At the PET-MAD-S 1.6 (machine-learned potential) level, Sn3Si in No. 115 shows a formation enthalpy of 0.1 eV/atom.

According to PET-OMat-S (machine-learned potential), FeCoPtNi in R3m has a formation enthalpy of 0.0 eV/atom.

At the PBEsol+D3 level, cubic PbCsBr3 in No. 221 shows a formation enthalpy of -1.8 eV/atom.

According to GGA-PBE, WHfN2 in No. 164 has a formation enthalpy of -0.8 eV/atom.

At the GGA-PBEsol level, MgZnSn2O6 in Pm (1 + 1 superlattice) shows a formation enthalpy of -1.7 eV/atom.

According to GGA-PBEsol, RuTiSr2O6 in No. 123 (remark: doubtful: it includes the strain energy of another functional's geometry) has a formation enthalpy of -2.6 eV/atom.

According to PBE+D3, CdI2-type SnSe2 (remark: doubtful: it includes the strain energy of another functional's geometry) has a formation enthalpy of -0.4 eV/atom. As measured, SnSe2 (P-3m1) has a formation enthalpy of -124.7 kJ/mol (298 K).

According to PET-OMAD-S (machine-learned potential), TiPtSiGe in Pm (1 + 1 superlattice) has a formation enthalpy of -0.6 eV/atom.

At the optB88-vdW level, PtPdGe2 in No. 26 (1 + 1 superlattice) shows a formation enthalpy of -0.4 eV/atom.

At the PET-OMAD-S (machine-learned potential) level, AuSb4 in No. 68 shows a formation enthalpy of 0.1 eV/atom.

At the GGA-PBEsol level, PbSnCSi in No. 25 (1 + 1 superlattice) shows a formation enthalpy of 0.9 eV/atom.

According to PW91, CuPt2Fe in No. 123 (remark: not the ground state; doubtful: it includes the strain energy of another functional's geometry) has a formation enthalpy of -0.2 eV/atom.

At the DFT-LDA level, Ni2Co2GeSi3 in No. 6 shows a formation enthalpy of -0.6 eV/atom.

At the GGA-PBEsol level, NiCoFePd in No. 47 (remark: doubtful: it includes the strain energy of another functional's geometry) shows a formation enthalpy of 0.0 eV/atom.

According to MACE-MPA-0 (machine-learned potential), Ga4InAlP6 in No. 156 (2 + 2 superlattice) has a formation enthalpy of -0.4 eV/atom.

At the GGA-PBEsol level, CoRhRuTi in No. 47 shows a formation enthalpy of -0.4 eV/atom.

At the RPBE level, TaHfCN in No. 160 (remark: doubtful: it includes the strain energy of another functional's geometry) shows a formation enthalpy of -1.0 eV/atom.

At the GGA-PBE level, HfNbCN in R3m shows a formation enthalpy of -1.2 eV/atom.

At the r²SCAN level, IrAlCu2Ni2Mo2 in No. 47 (1 + 1 superlattice) (remark: doubtful: it includes the strain energy of another functional's geometry) shows a formation enthalpy of 0.1 eV/atom.

According to MACE-MPA-0 (machine-learned potential), RuZrSn2O6 in No. 160 has a formation enthalpy of -1.8 eV/atom.

According to GGA-PBEsol, Re3Mo in No. 187 has a formation enthalpy of 0.1 eV/atom.

At the GGA-PBE level, Mo2TaTi in No. 12 shows a formation enthalpy of -0.1 eV/atom.

According to PET-OMat-S (machine-learned potential), Co6FeMn in No. 25 (2 + 2 superlattice) has a formation enthalpy of 0.0 eV/atom.

At the PET-MAD-S 1.6 (machine-learned potential) level, NbTaCN in No. 187 (4 + 4 superlattice) shows a formation enthalpy of -0.9 eV/atom.

According to PBE+D3, Zn4TeSSe2 in No. 156 (1 + 1 superlattice) has a formation enthalpy of -0.7 eV/atom.

At the MACE-MPA-0 (machine-learned potential) level, Nb4CNO2 in No. 166 (2 + 2 superlattice) (remark: doubtful: it relaxed to a cell whose proportions differ from the given one's by over 8%) shows a formation enthalpy of -1.2 eV/atom.

At the PBE+D3(BJ) level, an atomically thin sheet of CdCl2 shows a formation enthalpy of -1.2 eV/atom.

At the r²SCAN level, Al2NP in No. 156 (remark: doubtful: it includes the strain energy of another functional's geometry) shows a formation enthalpy of -0.8 eV/atom.

According to SCAN, NbRbO3 in No. 99 (remark: doubtful: it includes the strain energy of another functional's geometry) has a formation enthalpy of -2.8 eV/atom.

At the PET-OMAD-S (machine-learned potential) level, HfTi2SiS8 in No. 47 (1 + 1 superlattice) shows a formation enthalpy of -1.1 eV/atom.

At the rev-vdW-DF2 level, Mo2SSe2Te in No. 6 shows a formation enthalpy of -0.6 eV/atom.

According to SCAN, GaV2N MAX phase (remark: doubtful: it includes the strain energy of another functional's geometry) has a formation enthalpy of -0.9 eV/atom.